Calculated properties

gaseous HfF4(CO), name: carbonyltetrafluorohafnium by ωB97M-V//ωB97X-D3(BJ) => F 2p share of the orbital emptied by vertical ionization 70 %, C 2s share of the orbital emptied by vertical ionization 17 %, C 2p share of the orbital emptied by vertical ionization 8 %, root-mean-square radius of the orbital emptied by vertical ionization 2.0 Å
gaseous AsF4, name: arsenic tetrafluoride by ωB97M-V//ωB97X-D3(BJ) => F 2p share of the orbital emptied by vertical ionization 47 %, As 4s share of the orbital emptied by vertical ionization 31 %, As 4p share of the orbital emptied by vertical ionization 18 %, root-mean-square radius of the orbital emptied by vertical ionization 1.6 Å
gaseous CH3F, name: fluoromethane by ωB97M-V//ωB97X-D3(BJ) => F 2p share of the orbital emptied by vertical ionization 55 %, H 1s share of the orbital emptied by vertical ionization 23 %, C 2p share of the orbital emptied by vertical ionization 19 %, root-mean-square radius of the orbital emptied by vertical ionization 1.3 Å
gaseous RuF6, name: ruthenium hexafluoride by ωB97M-V//ωB97X-D3(BJ) => F 2p share of the orbital emptied by vertical ionization 51 %, Ru 4d share of the orbital emptied by vertical ionization 46 %, root-mean-square radius of the orbital emptied by vertical ionization 1.4 Å
gaseous BiF5, name: bismuth pentafluoride by ωB97M-V//ωB97X-D3(BJ) => F 2p share of the orbital emptied by vertical ionization 96 %, root-mean-square radius of the orbital emptied by vertical ionization 2.1 Å